DFT results

compound; symmetry; system; method; remark; result
polar orthorhombic (Pca21) HfO₂ with Mg on 3.12% of the cation sites and compensating vacancies on 1.56% of the O sites; -; clamped to the polar phase's (111) plane at +1% biaxial strain, in its own lowest orientation, one quasi-random Hf31MgO63 cell; HSE06 on r²SCAN+rVV10 geometries; not checked against measurements; energy relative to the polar orthorhombic Pca2_1 film 0.0 meV per formula unit
interstitial H in amorphous In-Ga-Zn oxide (In:Ga:Zn = 2:1:3); -; -; r2SCAN; "a learned potential made the glass; the activation energy is too high, to judge by measurements"; inter-sample standard deviation of the long-range activation barrier for migration from the deepest site, charge state +1 0.13 eV
amorphous In-Ga oxide (In:Ga = 1:1); -; "O atom (bonded to 1 In and 2 Ga; 3.40 Å from the defect) at interstitial H (charge +1; as a hydroxyl; nearest metals In at 2.7 Å, Ga at 2.7 Å, In at 2.7 Å, Ga at 2.8 Å and In at 2.9 Å)"; r2SCAN; "such values missed their lab check; a learned potential made the glass; includes a lasting rearrangement of the glass"; "¹⁷O quadrupolar coupling constant C_Q 5.45 MHz; quadrupolar asymmetry parameter ηQ 0.41"
hydroxylated rutile SnO₂(110) at terminal and bridging OH coverages of 4.7 and 4.7 per nm²; -; reaction OH* + MeSO3H → O3SMe* + H2O (surface group's replacement), 1.29 nm² cell; transition-state theory on r²SCAN+rVV10; "not checked against measurements; sensitive to the slab's thickness"; "log10 of the rate constant in s⁻¹ from an intermediate at 300 °C 6.8; log10 of the rate constant in s⁻¹ from an intermediate at 400 °C 7.7"
Al-doped InGaZnO₄ (R3m, 4% of Zn sites, 4.9×10²⁰ cm⁻³); -; crystal with Ga and Zn in separate layers, periodic array of neutral dopants, at the undoped r2SCAN lattice, no spin-orbit coupling; r2SCAN; the same calculation in HSE06 missed its lab check; theoretical dopant-induced band-gap change ΔEg between host-derived band edges 0.008 eV
β-Si3N4; P63/m; Ge on Si's site next to a vacancy of N, on the N site with 3 Si neighbours at a mean 1.74 Å, net spin 1 μB at charge -2 and 0 μB at charge -3, in a metastable form at charge -2; HISS; "it has rearranged away from the named sites; such values missed their lab check"; "vertical emission energy for radiative electron capture at charge state -2 0.84 eV; optical ionization energy (vertical) for electron detrapping from charge -3 3.11 eV; photon energy of vertical emission on hole capture at charge -3, if radiative 3.52 eV; E_opt (vertical), hole photoionization to the valence band from charge -2 5.78 eV"
adsorbate-free amorphous Al₂O₃; -; "bis(ethylcyclopentadienyl)ruthenium adsorbed on a full inhibitor layer of (dimethylamino)trimethylsilane (bound by SiMe3(NMe2) → SiC4H12N* + CH3*; 0.9 per nm²), 1.11 nm² cell"; HSE06-D3(BJ)//r²SCAN+rVV10; "not checked against measurements; one patch of a glass that a learned potential made"; adsorption energy of the intact molecule, negative when bound -1.39 eV
amorphous WO3 with 4.1 OH per nm² (a model of tungsten's native oxide); -; "reaction O-H* + Ru(EtCp)2 → O-Ru(EtCp)* + EtCpH (Ru(EtCp)2 = bis(ethylcyclopentadienyl)ruthenium) at a full inhibitor layer of (dimethylamino)trimethylsilane (bound by SiMe3(NMe2) + H* → SiC3H9* + C2H7N; 2.7 per nm²), 1.46 nm² cell"; HSE06-D3(BJ)//r²SCAN+rVV10; "not checked against measurements; one patch of a glass that a learned potential made"; "reaction energy from the separated reactants to the adsorbed products 2.74 eV; reaction energy between isolated reactants and isolated products 3.28 eV"
the reaction cyclo[C(CF3)CHC(CF3)OSiHO]* → cyclo[C(CF3)CHC(CF3)OSiO]* + H* on Rh(111); -; -; harmonic transition-state theory on rev-vdW-DF2; this method missed its lab check on barriers; "log₁₀ of the forward rate constant kf (s⁻¹) at 200 °C 10.0; log₁₀ of the forward rate constant kf (s⁻¹) at 300 °C 10.7; log₁₀ of the forward rate constant kf (s⁻¹) at 400 °C 11.1; log10 of the reverse rate constant in s⁻¹ at 300 °C, per site at unit coverages 11.4"
amorphous SiO2 with 4.1 OH per nm²; -; "band of the Si-Cl stretch of Cl bonded to Si (mixed with the skeletal bend at Si bonded to two C, Cl and O; one mode per cell) at the reacting site after the step O-H* + SiMe3Cl → O-SiMe2Cl* + CH4, 1.5 nm² cell"; r²SCAN+rVV10; "not checked against measurements; one small patch, and a learned potential made the glass; the product may have lower forms; less sure, as it couples to atoms that were held"; IIR per cell (E ⊥ surface) 2.7 km/mol
amorphous phase of In-Ga-Zn-O with 2:1:1 cation stoichiometry; -; "Zn atom (bonded to 4 O; 3.96 Å from the defect) at an O vacancy (charge +2; the missing O was bonded to 4 In; nearest metals In at 2.1 Å, In at 2.2 Å, In at 2.6 Å, In at 2.9 Å and In at 3.5 Å)"; r2SCAN; "not checked against measurements; a learned potential made the glass; without the cell's charged background, about 0.2 eV higher per unit of positive charge; with the core hole its sign may differ"; "Zn 1s binding energy shift without final-state effects, relative to the Zn average in the defect-free film 0.11 eV; Zn 1s binding energy shift in the initial-state approximation, relative to the same atom without the defect 0.03 eV"
gaseous ReMe⁻; -; sextet, anion of: methylrhenium; PBE0-D3(BJ)//ωB97X-D3(BJ); the quartet is spin-contaminated, so the true gap may differ much; ΔE_elec (quartet − sextet) 0.44 eV
CuAu-I ordered InGaAs₂; P4̄m2, #115; substitutional carbon impurity at the arsenic site, In and Ga in alternate (001) planes (the real alloy is mostly random), charge -1, atom: In with 1 C at 2.26 Å and 3 As at 2.66 to 2.69 Å, 2.3 Å from the defect; HSE06 ΔSCF on r²SCAN geometries; "such values missed their lab check, which had only other elements; one k-point can split like atoms by about 0.3 eV"; In 3d core-electron binding energy shift (ΔCEBE) relative to the pristine lattice -0.31 eV
TiO₂:Dy (rutile, 2 Dy_Ti + 1 V_O in 12 f.u.); -; lowest arrangement found, stress-free, space group P1, the ideal rutile cell's axes a ≤ b; PBEsol on r²SCAN+rVV10 geometries; "this method missed its lab check; the rutile cell is partly reconstructed; the rutile cell can't hold a distortion that may lower it"; "ε∞,aa 5.83; ion-clamped dielectric constant along b 5.87; optical-frequency dielectric constant for E ∥ c 6.50"
hydroxylated monoclinic HfO2(-111), with 2.3 terminal OH and 2.3 bridging OH per nm²; -; reaction O-H* + Si(OEt)4 → O-Si(OEt)3* + EtOH (first ligand exchange), 1.31 nm² cell; RPBE//r²SCAN+rVV10; not checked against measurements; "precursor-state adsorption energy before reaction (negative = bound) 0.66 eV; energy of the separated products relative to the separated reactants 0.20 eV; best-site reaction energy including product desorption, from separated reactants to separated products (best of the sites found) -0.34 eV; ΔE_rxn from the separated reactants to the adsorbed products, prior to desorption 0.24 eV; desorption energy of the gas-phase product -0.04 eV"
bare W(110); -; "(tert-butylimido)tris(dimethylamido)tantalum adsorbed on a full inhibitor layer of (dimethylamino)trimethylsilane (bound by SiMe3(NMe2) → SiC5H14N* + ½ H2; 2.0 per nm²), 1.48 nm² cell"; r²SCAN+rVV10; -; "closest-contact distance r_min from adsorbate H to inhibitor H 2.17 Å; h(Ta) of the precursor above the uppermost heavy atom of the unperturbed layer 2.8 Å; Bader net charge of the adsorbate 0.00 e"
a 4-atom Al cluster on Ir(111); -; unreacted with the surface; RPBE; the same calculation in r2SCAN+rVV10 missed its lab check; energy of the heaped or upright form less the flat-lying form 1.39 eV
single La atom inserted into an amorphous SiN:H network with 20 at.% H; -; charge +1, Fermi level at mid-gap, mean over cells' lowest sites; PBEsol on r²SCAN geometries; "not checked against measurements; the glass is a bond-switching model; the guest binds to a flaw of the glass in some cells; this method may prefer other sites"; "solution energy referenced to bulk La -2.95 eV; incorporation energy relative to an isolated La atom -7.69 eV"
reaction AlH(Me-amd)* → Al(Me-amd)* + H* on Ru(0001); -; Me-amd: N,N'-dimethylacetamidinate; harmonic transition-state theory on RPBE//rev-vdW-DF2; -; "log₁₀ of the forward rate constant kf (s⁻¹) at 200 °C -1.3; log₁₀ of the forward rate constant kf (s⁻¹) at 300 °C 0.6; log₁₀ of the forward rate constant kf (s⁻¹) at 400 °C 2.0"
antipolar o-ZrO₂ (Pbca) doped with 12.5 cat.% Y and with F on 6.25% of the anion sites; -; stress-free, one quasi-random Zr28Y4O60F4 cell; r2SCAN; not checked against measurements; "shortest pseudocubic lattice parameter 5.097 Å; intermediate-length cell edge in the pseudocubic setting 5.152 Å; longest pseudocubic axis 5.294 Å"
aqueous-phase attack of the OH⁻ ion that cleaves the Si–N bond of Si(OH)₂F-NHSiH₃ (a cluster representing silicon nitride); -; 3 further explicit waters, etchant at 1 mol/L, associative path; ωB97M-V/SMD//B3LYP-D4; this method missed its lab check; "reactant-complex free energy at 25 °C, referenced to the free reactants -19.6 kJ mol⁻¹; Gibbs free energy of the first transition state (Si-O bond formation and 2 H transfers) relative to the separated reactants at 25 °C 30.1 kJ mol⁻¹; G(first intermediate, adduct) − G(separated reactants) at 25 °C -22.5 kJ mol⁻¹; G_rel of the 2nd TS (H transfer, 25 °C, reference: reactants at infinite separation) 16.0 kJ mol⁻¹; relative Gibbs energy of the adduct INT2 (25 °C, separated reactants as zero) 11.1 kJ mol⁻¹; Gibbs free energy of the third intermediate (adduct) relative to the separated reactants at 25 °C -11.5 kJ mol⁻¹"
initially clean TiN(100) with 8.4 nm⁻² N exchanged for O; -; reaction N(surface) + H2O(g) + 1/2 H2(g) → O(surface) + NH3(g), 0.71 nm² cell; r²SCAN+rVV10; not checked against measurements; "mean energy of reaction for building up this coverage from zero -0.29 eV; interval-averaged reaction energy (coverage from 5.6/nm² to the current coverage) 0.03 eV"
regular Si-N bond near the interface of Si3N4 on the polar faces of GaN; -; 1.1 Å into the amorphous Si3N4 from interface 2, the N face, (000-1), of GaN against Si3N4, total charge 0, reaction: Si-N + HF → Si-F + H-N; r2SCAN; "one path at one site in one model; the bonds that change differ from those named; may include a change elsewhere in the stack; only H's modes are counted, with one too many at the saddle; not checked against measurements"; "zero-point vibrational energy (ZPVE) correction to the forward barrier height, with H 0.030 eV; zero-point energy of the transition state minus that of the reactant state, with deuterium 0.021 eV; ΔZPE of the reverse barrier with hydrogen -0.016 eV; zero-point energy correction to the reverse barrier for deuterium -0.011 eV; ZPE correction to ΔE_rxn with ordinary hydrogen (protium) 0.045 eV; difference in zero-point energy between products and reactants, with deuterium 0.032 eV"
native copper oxide modeled as Cu₂O(100) with 5.6 bridging OH nm⁻²; -; "reaction SiMe2(NMe2)2 → SiMe2(NMe2)* + NMe2* (with further changes of bonds; SiMe2(NMe2)2 = bis(dimethylamino)dimethylsilane), 1.43 nm² cell"; HSE06-D3(BJ)//r²SCAN+rVV10; "not checked against measurements; other bonds change too"; reaction energy from the separated reactants to the adsorbed products -1.70 eV
SiO2 on Si(001); -; "O atom (bonded to 1 P at 1.61 Å and 1 Si at 1.62 Å with an angle of 143°; bonded to the added P; 4.2 Å into the amorphous SiO2 from the interface) at a Si dangling bond (backed by three O) with P in place of the Si (charge 0; 3.1 Å into the amorphous SiO2 from the interface) in a stack"; PBEsol ΔSCF on HSE06 geometries; "atoms' shifts narrowly missed their lab check; one small model of the interface"; "O 1s CLS vs. mean BE inside defect-free a-SiO₂ -0.22 eV; initial-state (IS) core-level shift ΔEIS of O 1s, with the mean binding energy inside the defect-free amorphous SiO₂ taken as zero 0.18 eV; core-hole screening part of the oxygen 1s XPS peak shift from the mean position inside the defect-free amorphous SiO₂ layer -0.40 eV"
zinc-blende SiGe; -; zinc interstitial defect, an ordered alloy, net spin 1 μB at charge +1 and 0 μB at charge 0; r2SCAN; such values missed their lab check; "luminescence band width at 0 K for capture of an electron by the defect with charge +1 0.05 eV; emission FWHM at 0 K for hole capture in charge state 0 0.05 eV"
interstitial atom of Ti sitting inside the free-standing InSe monolayer; -; -; rev-vdW-DF2; "the same atoms are lower as another defect; not checked against measurements"; binding energy of the free neutral atom to the sheet (positive if bound) 3.68 eV
amorphous In-Ga-Zn oxide (In:Ga:Zn = 1:3:6); -; "Ga atom (bonded to 4 O; 3.70 Å from the defect) at an O vacancy holding two H (charge 0; as two H on metals; the missing O was bonded to 1 Ga and 3 Zn; nearest metals Ga at 1.9 Å, Zn at 2.0 Å, Zn at 2.0 Å, Zn at 2.3 Å and Ga at 3.4 Å)"; HSE06 on r²SCAN geometries; "such values missed their lab check; a learned potential made the glass"; quadrupole interaction constant C_Q of the ⁷¹Ga nucleus -16.1 MHz
Si(100)-(2×1) passivated with one F per dimer atom (two per dimer); -; "etch step (*Ge)SiF3 → *GeF + SiF2(g) (SiF2 leaving; once the site has reacted with 2 F2; Ge in place of two of the site's Si neighbours), 1.18 nm² cell"; rev-vdW-DF2//r²SCAN+rVV10; "r2SCAN+rVV10 missed its lab check on desorption; other bonds change too"; energy change of reaction through to fully separated products 2.89 eV
F + In system (two neutral atoms in free space); -; lowest electronic state found, relative to the separate atoms; scalar-relativistic LDA; not checked against measurements; "pair interaction energy at an interatomic distance of 0.5 Å 877.8 eV; pair interaction energy at an interatomic distance of 0.6 Å 488.0 eV; pair interaction energy at an interatomic distance of 0.7 Å 285.3 eV; pair interaction energy at an interatomic distance of 0.8 Å 173.6 eV; pair interaction energy at an interatomic distance of 0.9 Å 108.6 eV; pair interaction energy at an interatomic distance of 1 Å 68.05 eV"
a-TiO₂ with a surface OH coverage of 4.1 per nm²; -; "tetrakis(dimethylamido)hafnium adsorbed on a full inhibitor layer of butylphosphonic acid (bound by BuPO3H2 + OH* → PC4H10O3* + H2O; 3.4 per nm²), 1.46 nm² cell, gas at 10 Pa"; transition-state theory on HSE06-D3(BJ)//r²SCAN+rVV10; "not checked against measurements; one patch of a glass that a learned potential made; with estimated vibrations"; log10(θ) at adsorption-desorption equilibrium for the intact molecule, 250 °C, reactions ignored -5.9
splitting of a free AlH₃(AsH₃) molecule into neutral AlH₂(AsH₃) and H fragments; -; -; ωB97M-V//ωB97X-D3(BJ); not checked against measurements; bond strength (BDE, 0 K) 3.68 eV